Calculated properties

rev-vdW-DF2 gives Al(CH<sub>2</sub>CHCH<sub>2</sub>)(N(CH<sub>3</sub>)<sub>2</sub>) adsorbed on Al/Rh-terminated RhAl(110) a closest Al(ads)–Rh(surf) contact of 2.47 Å, a shortest bond from adsorbate Al to surface Al of 2.72 Å, a closest C(ads)–Rh(surf) contact of 2.46 Å, a closest N(ads)–Al(surf) contact of 2.11 Å, a maximum C–C bond distance in the adsorbate of 1.45 Å and an Al-C bond length of the adsorbed species of 2.07 Å.